Simulation summary

Formula; Space group; Case; Theory; Remark; Result
calcium-doped tetragonal HfO2 (space group P42/nmc) with Ca on 3.12% of its cation sites and compensating vacancies on 1.56% of its O sites; -; film constrained in plane to the (001) net of the polar phase, biaxially strained by -3%, own lowest-energy orientation, alloy modeled by one Hf31CaO63 SQS; r2SCAN+rVV10; this method missed its lab check; energy difference from the polar Pca2_1 film, E − E_film(Pca2_1) 30.2 meV per formula unit
fluorinated β-Ga2O3(010), with 11.6 F per nm²; -; top Ga atom (originally bonded to 3 F and 2 O) carrying 2 CO, 1.37 nm² cell; r2SCAN+rVV10; "a state may be metastable; the surface is metastable, as it has a lower form"; "Bader charge of the Ga atom 2.01 e; Σq_Bader over the ligands 0.16 e; outward shift of the Ga atom 0.15 Å; d_min(Ga–surface) 1.86 Å; Nb(Ga–surface), remaining 4"
Al1 Ge1 Sr1; P-6m2; at the r2SCAN equilibrium geometry; HSE06 + Boltzmann transport with a constant mean free path; "not checked against measurements; the lattice has imaginary phonons at 295 K in one or more functionals"; "[ρ(B) − ρ(0)]/ρ(0) (orbital, B ⊥ J, mean of three axes, Bλ = 100 T nm) 0.48 %; [ρ(B) − ρ(0)]/ρ(0) (orbital, B ⊥ J, mean of three axes, Bλ = 1000 T nm) 23 %; longitudinal orbital magnetoresistance Δρ/ρ at Bℓ = 100 T nm, averaged over three axes 0.24 %; longitudinal orbital magnetoresistance Δρ/ρ at Bℓ = 1000 T nm, averaged over three axes 12 %"
anatase titanium dioxide; -; Cl(O); HSE06 + a hydrogenic model with r2SCAN's band mass; "the host's gap is unsure; this method missed its lab check"; "ε(1+/0) − Ev 3.68 eV; donor ionization energy (1+/0) 0.00 eV"
the gas-phase dissociative ionization e⁻ + LaCl3(C2H4) → LaCl2(C2H4) + Cl⁺ + 2 e⁻; -; -; PBE0-D3(BJ)//ωB97X-D3(BJ); not checked against measurements; thermochemical threshold Eth(0 K) 17.56 eV
alpha-beryllium oxide; -; Sb(Be); DD-RSH-CAM; -; "nearest-neighbour Sb–O distance, charge state 0 2.05 Å; distance of the Sb atom from the lattice site, charge 0 0.21 Å; nearest-neighbour Sb–O distance, charge state -1 2.08 Å; distance of the Sb atom from the lattice site, charge -1 0.30 Å; nearest-neighbour Sb–O distance, charge state -2 2.08 Å; distance of the Sb atom from the lattice site, charge -2 0.34 Å"
silicon nitride; -; recoiling N atom, β-Si3N4 structure, on a threefold axis, bonded to 3 Si, 182-atom cell at 0 K, kicked along [-0.81 1 -0.19 -0.42], 18° from pointing at a bonded neighbour, on a line that passes 0.6 Å from the Si atom 1.6 Å ahead, one trajectory after a recoil of 32.6 eV; r2SCAN molecular dynamics; -; "time of maximum E_pot 55.5 fs; PKA displacement at the potential energy maximum 3.26 Å; minimum N–N distance reached in the cell 1.29 Å; minimum N–Si distance reached in the cell 1.11 Å; minimum Si–Si distance reached in the cell 2.37 Å"
reaction CCHCHCHCCHC* + O* → CCHCCHCHCC* + OH* on the Ru(10-11) surface; -; -; rev-vdW-DF2; not checked against measurements; reaction energy relative to isolated adsorbed species, without coadsorbate interactions 0.70 eV
Ge4Se3S; P-1; interstitial F, an ordered alloy; r2SCAN+rVV10 with HSE06 band edges; a lower state may be missing; "zero-phonon transition energy for electron capture by the q = 0 defect 0.77 eV; E_rel (e⁻ capture at q = 0) 0.51 eV"
gas-phase reaction WCl5(OH) → WCl5 + OH; -; -; ωB97M(2)//PBE0-D3(BJ); "not checked against measurements; spin-orbit coupling is treated only roughly"; BDE_298 282.7 kJ mol⁻¹
hydroxylated (101) surface of α-cristobalite SiO2, 4.9 OH nm⁻², all single silanols; -; "reaction Hf-O-H* + HfCl4 → Hf-O-HfCl3* + HCl (next cycle's ligand exchange; following O-H* + HfCl4 → O-HfCl3* + HCl and then O-HfCl3* + H2O → O-HfCl2(OH)* + HCl and then O-HfCl2(OH)* + H2O → O-HfCl(OH)2* + HCl and then O-HfCl(OH)2* + H2O → O-Hf(OH)3* + HCl; the grafted Hf is bonded to one O and one OH of the surface), 1.63 nm² surface cell"; ωB97M-V//r2SCAN+rVV10; not checked against measurements; "E_ads before reaction (negative = bound) -2.14 eV; ΔE_rxn from the separated reactants to the separated products -0.78 eV; ΔE_rxn from the separated reactants to the adsorbed products, prior to desorption -0.91 eV; E_des (product) 0.13 eV"
two-atom system of uncharged Ge and Mo in free space; -; lowest electronic state found, positive when Mo carries the partial positive charge; scalar-relativistic r2SCAN; -; "μ(R = 1.3 Å) -0.98 D; μ(R = 1.4 Å) -0.46 D; μ(R = 1.5 Å) 0.01 D; μ(R = 1.6 Å) 0.41 D; μ(R = 1.8 Å) 1.10 D; μ(R = 2 Å) 1.64 D"
substrate-free Hf0.5Zr0.5O2 film with a thickness of 5 cation layers, cut parallel to the (111) plane of the polar Pca21 crystal; -; polar axis c, Hf and Zr in alternate planes, with 1 × (O replaced by N on the positive face and H⁺ added on the negative face) per 45 Å² cell; r2SCAN+rVV10; not checked against measurements; "relative change in interlayer spacing from the bulk value for cation layers 1 and 2 (layer 1 at the positive face of the polarisation) -1.4 %; relative change in interlayer spacing from the bulk value for cation layers 2 and 3 (layer 1 at the positive face of the polarisation) 0.0 %; relative change in interlayer spacing from the bulk value for cation layers 3 and 4 (layer 1 at the positive face of the polarisation) 0.1 %; relative change in interlayer spacing from the bulk value for cation layers 4 and 5 (layer 1 at the positive face of the polarisation) -0.4 %"
3C-silicon carbide; F-43m; interstitial Au diffusion, path: the lowest for long-range travel, charge +1; hybrid DFT (HSE06); not checked against measurements; "barrier height for migration 1.81 eV; migration volume (positive if pressure raises the barrier) 1.8 Å^3; lowest slope of migration energy vs. tensile biaxial strain in the (001) plane among hop orientations -57 meV/%; strain derivative of the migration barrier for biaxial strain in the (001) plane (tensile positive), maximum over orientations -22 meV/%; lower limit over orientations of the slope of hopping barrier versus tensile strain, uniaxial loading along [110] -159 meV/%; max. dE_m/dε over orientations (uniaxial stress ∥ [110], tensile ε > 0) 98 meV/%"
amorphous InGaZnO4; -; "O atom (bonded to 1 Ga and 2 Zn; 4.00 Å from the defect) at an O vacancy holding one H (charge -1; as H on metal; the missing O was bonded to 1 Ga and 2 Zn; nearest metals Ga at 1.7 Å, Zn at 1.9 Å, Zn at 2.1 Å, Ga at 3.2 Å and Ga at 3.6 Å)"; DFT (r2SCAN); "not checked against measurements; a learned potential made the glass; it may ionize in a larger cell; metals trap two of the electrons, and in HSE06 such forms are almost never as stable as charge +1; without the cell's charged background, about 0.2 eV higher per unit of positive charge; with the core hole its sign may differ"; "initial-state O 1s core-level binding energy shift relative to the O average in the defect-free film -0.40 eV; initial-state O 1s core-level shift (CLS) from the same atom's binding energy in the pristine structure -0.05 eV"
HI adsorbed on the (10-12) facet of NbSi2 with Si as the terminating layer; -; -; rev-vdW-DF2; this method missed its lab check on binding energies; "ΔG_ads (harmonic approximation, 200 °C, 10 Pa) 0.70 eV; ΔG_ads (harmonic approximation, 300 °C, 10 Pa) 0.92 eV; ΔG_ads (harmonic approximation, 400 °C, 10 Pa) 1.13 eV"
loss of one H atom from adsorbed HN(CH3)2 to the surface, forming N(CH3)2* and H*, on Al-terminated RuAl(100); -; -; rev-vdW-DF2; -; "nitrogen-hydrogen distance in the activated complex (bond being broken) 1.48 Å; TS imaginary mode frequency with a frozen slab (absolute value) 1258 cm⁻¹; q_Bader(ads) at the TS -0.66 e; ZPE difference between transition state and initial state -0.26 eV"
polar orthorhombic (Pca21) Hf0.5Zr0.5O2 with Sn on 6.25% of the cation sites and uncompensated vacancies on 3.12% of the O sites; -; stress-free, one quasi-random Hf15Zr15Sn2O62 cell, uniform polarization reversal through the tetragonal structure; HSE06 on r2SCAN+rVV10 geometries; "not checked against measurements; the tetragonal structure is distorted"; ferroelectric switching barrier 59.9 meV per formula unit
I-covered Al(111) at a coverage of 4.8 I atoms/nm², starting from the clean surface; -; 0.83 nm² surface cell; r2SCAN+rVV10; this method missed its lab check on level shifts; "vacuum level relative to the Fermi level 4.99 eV; Δφ vs. the unmodified surface 0.80 eV"
B in place of one N atom 0.8 Å below the N-terminated ε-TaN(10-11) surface; -; -; r2SCAN+rVV10 on rescaled rev-vdW-DF2 geometries; the same calculation in rev-vdW-DF2 missed its lab check on pure metals; "substitution energy (B taken from gaseous BH3 minus 3/2 H2, N returned to gaseous NH3 minus 3/2 H2) 0.81 eV; solute segregation energy (zero at the corresponding site 4.8 Å deep, negative where this site is more stable) -0.24 eV"
amorphous indium-zinc oxide (1:5 In:Zn); -; O atom (bonded to 1 In and 3 Zn at 1.94 to 2.20 Å), no defects, quench #2; HSE06 on r2SCAN geometries; "such values missed their lab check; a learned potential made the glass; the sign means little, as η is near 1"; ¹⁷O quadrupole coupling constant (C_Q) 1.88 MHz
bare Cu(100) surface; -; etch step CH3F(g) → CH3 (on 2 Cu) + F (on 2 Cu) (CH3F breaking its C-F bond), 1.01 nm² surface cell; transition-state theory on rev-vdW-DF2//r2SCAN+rVV10; not checked against measurements; "log10 of the gas-surface reaction rate per open site in s⁻¹ at 1 Torr and 25 °C, gas phase as the initial state -12.4; log10 of the gas-surface reaction rate per open site in s⁻¹ at 1 Torr and 250 °C, gas phase as the initial state -5.4; log10 of the gas-surface reaction rate per open site in s⁻¹ at 1 Torr and 600 °C, gas phase as the initial state -1.4; common logarithm of the elementary-step rate constant in s⁻¹ at 25 °C, referenced to the adsorbed state -5.3; common logarithm of the elementary-step rate constant in s⁻¹ at 250 °C, referenced to the adsorbed state 2.5"
amorphous In2O3 after uptake of one water molecule (molecular, or dissociative to give two OH); -; at a site beside a void where it rests at charge 0 as two hydroxyls, with O bonded to In at 2.20 Å, In at 2.23 Å, and O bonded to In at 2.20 Å, In at 2.35 Å, In at 2.42 Å, Fermi level at the conduction band minimum, against water vapour; hybrid DFT (HSE06); "a learned potential made the glass; not checked against measurements, and a related check on crystals missed; without dispersion; one site in one model"; formation energy at charge 0 -1.23 eV
an O vacancy with added 2 H near the interface of amorphous Al2O3 on amorphous InGaZn4O7; -; 0.7 Å into the amorphous Al2O3 from interface 1; HISS; "one site in one model; includes a wider rearrangement of the stack; a lower structure may be missing; the passivant doesn't stay bonded at the defect; not checked against measurements"; reaction energy of passivation with H2 as the atomic reservoir, EF at midgap of amorphous InGaZn4O7 (negative if exothermic) -3.57 eV
the gas-phase dissociative electron attachment e⁻ + Ru(CO)3 → Ru(CO)2⁻ + CO; -; -; B2GP-PLYP-D3(BJ)//ωB97X-D3(BJ); not checked against measurements; thermochemical threshold Eth(0 K) 0.36 eV
Cu3Au-type ScIr3; -; -; DFT (r2SCAN); not checked against measurements; "combined area of the spin-up and spin-down Fermi surfaces 48.7 Å⁻²; average Fermi velocity 5.35 ×10⁵ m/s; Fermi-level DOS per atom 1.15 states/(eV atom)"
bare Mo(110) surface; -; "MoCl5 adsorbed on a full inhibitor layer of p-toluidine (bound by toluidine → C7H8N* + ½ H2; 2.0 per nm²), less one molecule per cell,, 1.54 nm² supercell"; r2SCAN+rVV10; -; "shortest distance from the molecule's Cl to the surface's Mo 2.50 Å; minimum distance between molybdenum atoms of the molecule and surface molybdenum atoms 2.58 Å; precursor Mo height above the top non-hydrogen atom of the undisturbed layer 0.1 Å; adsorbate net charge from Bader analysis -1.91 e"
NH3 adsorbed on OH/H2O-terminated AlN(0001), 3 OH and 1 H2O per 4 top Al atoms; -; associative (non-dissociative) adsorption at 1.00 nm⁻²; r2SCAN+rVV10; "not checked against measurements; the slab has an unscreened polarization field; the surface is metastable, as it has a lower form; at best metastable, as a reacted form is lower in r2SCAN+rVV10"; adsorbate binding energy Eb (more negative = stronger binding) -0.48 eV
corundum (alumina); -; N(O)-N(O) pair, charge +1, spin 1/2, about C1 symmetry, nucleus: N with 1 N at 1.42 Å and 3 Al at 1.93 to 2.05 Å, part of the defect and with the most spin; hybrid DFT (HSE06); -; "isotropic part of the nitrogen-14 hyperfine tensor 20.3 MHz; dipolar hyperfine coupling T of ¹⁴N (A∥ = A_iso + 2T) 29.1 MHz; e²Qq/h (¹⁴N) -5.16 MHz; EFG asymmetry parameter η 0.28; Voronoi spin population of the atom 0.554 electrons; net s-electron spin within the atom's projector augmented-wave sphere 0.014 electrons"
a-Si4O5N2; -; reaction Si-O + NH3 → Si-NH2 + H-O of one molecule with one Si-O bond, one 1.67 Å bond screened for low saddle-point and product energies, nearest neighbours 3 O plus 1 N for the attacked Si and 2 Si for the leaving O, whose bond angle is 91°; r2SCAN on r2SCAN+rVV10 geometries; "not checked against measurements; a learned potential made the glass; other bonds change too; the molecule is no longer intact at the start"; initial-state energy (molecule next to the bond) referenced to the free gas and the bare glass -0.32 eV
baddeleyite-type hafnium oxide; -; Al(Hf)-F(O) pair, charge +1, spin 1/2, on the O site with 3 Hf at a mean 2.08 Å, about C1 symmetry, nucleus: F with 2 Hf at 2.21 Å and 1 Al at 2.35 Å, part of the defect, 2.63 Å from the atom with the most spin; r2SCAN on HSE06 geometries; "a lower, rearranged state exists; in a test radical the isotropic part was over 25% off the all-electron value"; "isotropic ¹⁹F hyperfine coupling constant -0.80 MHz; ¹⁹F axial hyperfine parameter (A∥ − a_iso)/2 9.66 MHz"
two-atom system of uncharged Kr and Xe in free space; -; lowest-lying state found, classical elastic scattering, repulsive part of the interaction, vs. relative kinetic energy; scalar-relativistic ωB97M-V; the same calculation in r2SCAN missed its lab check on noble gases' repulsion below 80 eV; "momentum transfer cross-section σmt at a collision energy of 100 eV 6.05 Å²; momentum transfer cross-section σmt at a collision energy of 300 eV 3.54 Å²; momentum transfer cross-section σmt at a collision energy of 1000 eV 1.87 Å²; momentum transfer cross-section σmt at a collision energy of 3000 eV 0.973 Å²"